Computed values

Al5Au3Zr2 in Cmc2_1 by DFT-r2SCAN => theoretical band gap with SOC 0.00 eV
1212-type Cu2YSr2TlO7 by DFT-HSE06 => theoretical minimum vertical gap between the valence and conduction bands 3.00 eV, theoretical band gap with SOC 2.15 eV
AuRu4Sc5 in P4/mmm by DFT-r2SCAN => E_form -0.68 eV per atom
KTl3Mo2O8 in P-3m1 by DFT-r2SCAN => closest Mo–O contact distance 1.77 Å, closest Tl–O contact distance 2.41 Å, closest K–O contact distance 2.69 Å
MnSiTe3 in R-3 by r2SCAN+rVV10 => saturation magnetization 0.33 T, P(EF) 100 %
Zn4Ni2Ti5 in Pbam by DFT-r2SCAN => closest Ti–Ni contact distance 2.44 Å, closest Ni–Zn contact distance 2.57 Å, closest Ti–Zn contact distance 2.74 Å
VNbAu2S4 in P-6m2 by DFT-r2SCAN => closest Au–S contact distance 2.32 Å, closest V–S contact distance 2.38 Å, closest Nb–S contact distance 2.46 Å
Ba4AgSb3O12 in Im-3m by r2SCAN + SOC => valence-band spin-splitting energy 0.00 meV, valence-band spin-splitting coefficient α 0.00 eV Å, conduction-band spin splitting 0.00 meV, k-linear conduction-band spin-splitting coefficient 0.00 eV Å
Ni6ZrSi4 in P-6m2 by DFT-r2SCAN => bulk modulus K 204 GPa
Ti3MgLa2Ca2O12 in P1 by DFT-r2SCAN => electron density-of-states effective mass 2.0 m_0, effective density of states in the conduction band at 300 K 7.3e+19 cm⁻³, gap to the next-higher conduction band 0.41 eV, mh 3.1 m_0, density-of-states mass md* for holes 3.7 m_0, NV (300 K) 1.8e+20 cm⁻³
θ-Ga2Cu in P4/mmm by DFT-r2SCAN => reflectivity (450 nm) 70 %, reflectivity (550 nm) 67 %, reflectivity (633 nm) 65 %, reflectivity (650 nm) 65 %
Na2K2SeS in P4mm by r2SCAN+rVV10 => energy above the convex hull 14 meV/atom, cohesive energy Ec 2.95 eV per atom, ρ_calc 2.43 g/cm^3